Simulation summary

| compound | case | functional | remark | result |
|---|---|---|---|---|
| oxygen vacancy in amorphous In–Ga–Zn–O (In:Ga:Zn = 3:2:1) | 174-atom sample no. 5, Fermi level at the conduction band minimum, against ½O2 | DD-PBE0 | a learned potential made the glass; not checked against measurements | formation energy at the most stable site in charge state +2 2.98 eV; formation energy at the most stable site in charge state 0 2.40 eV |
| oxygen vacancy in amorphous Ga–Zn–O (Ga:Zn = 1:5) | 150-atom sample no. 7, Fermi level at the conduction band minimum, against ½O2 | HSE06 (relaxed in HSE06) | a learned potential made the glass; not checked against measurements | formation energy at the most stable site in charge state 0 2.68 eV |
| an O vacancy in amorphous InGaZnO4 of low density (5.24 g/cm³) | 168-atom sample no. 3, Fermi level at the conduction band minimum, against ½O2 | DD-PBE0 | a learned potential made the glass; not checked against measurements; corrected for the glass's own relaxation | formation energy at the most stable site in charge state +2 2.95 eV |
| oxygen vacancy in amorphous In–Zn–O (In:Zn = 2:1) | 168-atom sample no. 5, Fermi level at the conduction band minimum, against ½O2 | HISS | a learned potential made the glass; not checked against measurements | formation energy at the most stable site in charge state 0 2.61 eV |
| H_i defect in amorphous In-Ga-Sn oxide, cation ratio In:Ga:Sn = 4:1:1 | 155-atom sample no. 1, Fermi level at the conduction band minimum, against ½H2 | HSE06 hybrid DFT | a learned potential made the glass; not checked against measurements | formation energy at the most stable site in charge state +1 -1.48 eV; minimum formation energy across sites in the -1 charge state, excluding non-hydride configurations at -1 1.17 eV; E_form at the most stable site (OH beside 2 trapped e⁻, q = -1) 0.03 eV |
| oxygen vacancy in amorphous In–Ga–Zn–O (In:Ga:Zn = 3:1:2) | 168-atom sample no. 5, Fermi level at the conduction band minimum, against ½O2 | HSE06 (relaxed in HSE06) | a learned potential made the glass; not checked against measurements | formation energy at the most stable site in charge state +2 1.91 eV; formation energy at the most stable site in charge state 0 2.39 eV |
| oxygen vacancy in amorphous In–Ga–Zn–O (In:Ga:Zn = 4:2:3) | 168-atom sample no. 3, Fermi level at the conduction band minimum, against ½O2 | HSE06 (relaxed in HSE06) | a learned potential made the glass; not checked against measurements; corrected for the glass's own relaxation | formation energy at the most stable site in charge state +2 1.70 eV |
| an O vacancy in amorphous In-Ga-Zn oxide (In:Ga:Zn = 3:1:1) | 168-atom sample no. 7, Fermi level at the conduction band minimum, against ½O2 | HSE06 (relaxed in HSE06) | a learned potential made the glass; not checked against measurements | formation energy at the most stable site in charge state +2 1.66 eV; formation energy at the most stable site in charge state 0 2.37 eV |
| an O vacancy in amorphous In-Ga-Zn oxide (In:Ga:Zn = 2:1:2) | 161-atom sample no. 4, Fermi level at the conduction band minimum, against ½O2 | HSE06 hybrid DFT | a learned potential made the glass; not checked against measurements; corrected for the glass's own relaxation | formation energy at the most stable site in charge state +2 1.67 eV |
| oxygen vacancy in amorphous In–Ga–Zn–O (In:Ga:Zn = 5:1:3) | 168-atom sample no. 6, Fermi level at the conduction band minimum, against ½O2 | HSE06 (relaxed in HSE06) | a learned potential made the glass; not checked against measurements | formation energy at the most stable site in charge state +2 1.34 eV; formation energy at the most stable site in charge state 0 2.50 eV |
| oxygen vacancy in amorphous In–Ga–O (In:Ga = 3:1) | 180-atom sample no. 8, Fermi level at the conduction band minimum, against ½O2 | HSE06 hybrid DFT | a learned potential made the glass; not checked against measurements | formation energy at the most stable site in charge state 0 2.27 eV |
| V_O defect in amorphous Ga2O3 | 180-atom sample no. 8, Fermi level at the conduction band minimum, against ½O2 | HSE06 hybrid DFT | a learned potential made the glass; not checked against measurements | formation energy at the most stable site in charge state +2 4.23 eV; formation energy at the most stable site in charge state 0 2.84 eV |
| oxygen vacancy in amorphous In–Ga–Zn–O (In:Ga:Zn = 10:1:1) | 177-atom sample no. 4, Fermi level at the conduction band minimum, against ½O2 | HISS | a learned potential made the glass; not checked against measurements; the neutral vacancy may ionise in a larger cell | formation energy at the most stable site in charge state 0 2.93 eV |
| an O vacancy in amorphous In-Ga-Zn oxide (In:Ga:Zn = 2:3:1) | 174-atom sample no. 1, Fermi level at the conduction band minimum, against ½O2 | HSE06 hybrid DFT | a learned potential made the glass; not checked against measurements | formation energy at the most stable site in charge state +2 2.07 eV; formation energy at the most stable site in charge state 0 2.54 eV |
| oxygen vacancy in amorphous In–Ga–Zn–O (In:Ga:Zn = 4:1:1) | 174-atom sample no. 1, Fermi level at the conduction band minimum, against ½O2 | DD-PBE0 | a learned potential made the glass; not checked against measurements; corrected for the glass's own relaxation | formation energy at the most stable site in charge state +2 1.82 eV |
| an O vacancy in amorphous In-Ga-Zn oxide (In:Ga:Zn = 2:1:3) | 162-atom sample no. 4, Fermi level at the conduction band minimum, against ½O2 | DD-PBE0 | a learned potential made the glass; not checked against measurements | formation energy at the most stable site in charge state 0 2.48 eV |
| oxygen vacancy in amorphous In–Ga–O (In:Ga = 1:2) | 180-atom sample no. 1, Fermi level at the conduction band minimum, against ½O2 | HSE06 hybrid DFT | a learned potential made the glass; not checked against measurements; corrected for the glass's own relaxation | formation energy at the most stable site in charge state +2 2.11 eV |
| H_i defect in amorphous In-Ga-Zn oxide, cation ratio In:Ga:Zn = 1:4:1 | 174-atom sample no. 3, Fermi level at the conduction band minimum, against ½H2 | HSE06 hybrid DFT | a learned potential made the glass; not checked against measurements; includes a lasting rearrangement of the glass | E_form at the most stable site (OH beside 2 trapped e⁻, q = -1) -0.05 eV |
| a-Ga-Zn-O (Ga:Zn = 1:2) containing an H_i defect | 156-atom sample no. 1, Fermi level at the conduction band minimum, against ½H2 | HSE06 (relaxed in HSE06) | a learned potential made the glass; not checked against measurements | formation energy at the most stable site in charge state +1 -0.41 eV; minimum formation energy across sites in the -1 charge state, excluding non-hydride configurations at -1 0.09 eV; E_form at the most stable site (OH beside 2 trapped e⁻, q = -1) 0.10 eV |
| oxygen vacancy in amorphous In–Ga–O (In:Ga = 1:5) | 180-atom sample no. 6, Fermi level at the conduction band minimum, against ½O2 | HSE06 (relaxed in HSE06) | a learned potential made the glass; not checked against measurements | formation energy at the most stable site in charge state 0 2.32 eV |
| a-In-Zn-O (In:Zn = 1:5) containing an H_i defect | 150-atom sample no. 3, Fermi level at the conduction band minimum, against ½H2 | r2SCAN meta-GGA | a learned potential made the glass; not checked against measurements; the trap may ionise in a larger cell; includes a lasting rearrangement of the glass | E_form at the most stable site (OH beside 2 trapped e⁻, q = -1) 0.07 eV |
| interstitial H in amorphous Ga-Zn oxide (Ga:Zn = 2:1) | 168-atom sample no. 8, Fermi level at the conduction band minimum, against ½H2 | HISS | a learned potential made the glass; not checked against measurements; includes a lasting rearrangement of the glass | E_form at the most stable site (OH beside 2 trapped e⁻, q = -1) -0.20 eV |
| oxygen vacancy in amorphous In–Ga–Zn–O (In:Ga:Zn = 1:1:4) | 156-atom sample no. 5, Fermi level at the conduction band minimum, against ½O2 | HISS | a learned potential made the glass; not checked against measurements; corrected for the glass's own relaxation | formation energy at the most stable site in charge state +2 3.15 eV |
| H at an interstitial site in a-In2O3 | 180-atom sample no. 5, Fermi level at the conduction band minimum, against ½H2 | r2SCAN meta-GGA | a learned potential made the glass; not checked against measurements; the trap may ionise in a larger cell | E_form at the most stable site (OH beside 2 trapped e⁻, q = -1) 0.62 eV |
| an O vacancy in amorphous In-Ga-Zn oxide (In:Ga:Zn = 1:3:6) | 154-atom sample no. 8, Fermi level at the conduction band minimum, against ½O2 | r2SCAN meta-GGA | a learned potential made the glass; not checked against measurements | formation energy at the most stable site in charge state +2 2.22 eV; formation energy at the most stable site in charge state 0 2.85 eV |
| interstitial H in amorphous In-Zn oxide (In:Zn = 1:3) | 153-atom sample no. 2, Fermi level at the conduction band minimum, against ½H2 | HSE06 hybrid DFT | a learned potential made the glass; not checked against measurements; includes a lasting rearrangement of the glass | E_form at the most stable site (OH beside 2 trapped e⁻, q = -1) 0.50 eV |
| H_i defect in amorphous In-Ga-Zn oxide, cation ratio In:Ga:Zn = 1:2:1 | 171-atom sample no. 4, Fermi level at the conduction band minimum, against ½H2 | r2SCAN meta-GGA | a learned potential made the glass; not checked against measurements; includes a lasting rearrangement of the glass | E_form at the most stable site (OH beside 2 trapped e⁻, q = -1) 0.51 eV |
| oxygen vacancy in amorphous Ga–Zn–O (Ga:Zn = 1:1) | mean over samples, Fermi level at the conduction band minimum, against ½O2 | HSE06 (relaxed in HSE06) | a learned potential made the glass; not checked against measurements | formation energy at the most stable site in charge state +2 3.10 eV; formation energy at the most stable site in charge state 0 2.90 eV |
| oxygen vacancy in amorphous Ga–Zn–O (Ga:Zn = 5:1) | 174-atom sample no. 1, Fermi level at the conduction band minimum, against ½O2 | HISS | a learned potential made the glass; not checked against measurements | formation energy at the most stable site in charge state 0 3.17 eV |
| oxygen vacancy in amorphous In–Ga–Zn–O (In:Ga:Zn = 1:3:2) | 168-atom sample no. 3, Fermi level at the conduction band minimum, against ½O2 | HSE06 hybrid DFT | a learned potential made the glass; not checked against measurements | formation energy at the most stable site in charge state +2 2.97 eV; formation energy at the most stable site in charge state 0 2.35 eV |
| oxygen vacancy in amorphous In–Zn–O (In:Zn = 1:2) | 156-atom sample no. 6, Fermi level at the conduction band minimum, against ½O2 | DD-PBE0 | a learned potential made the glass; not checked against measurements | formation energy at the most stable site in charge state +2 2.64 eV; formation energy at the most stable site in charge state 0 2.83 eV |